Simulation summary

diamond cubic Si, Ga_Si-Cr_i pair, charge 0, spin 5/2, about C3v symmetry, nucleus: Si with 4 Si at 2.35 to 2.36 Å, 4.55 Å from the atom with the most spin, mean of 3 alike | PBEsol on HSE06 geometries | Voronoi spin population of the atom: 0.011 electrons
zinc-blende GaAs (F-43m), B_Ga-Ga_As pair, charge -1, spin 1/2, about Cs symmetry, nucleus: Ga with 1 Ga at 2.43 Å and 3 As at 2.48 to 2.50 Å, 2.43 Å from the atom with the most spin | DD-PBE0 on HSE06 geometries | Voronoi spin population of the atom: 0.005 electrons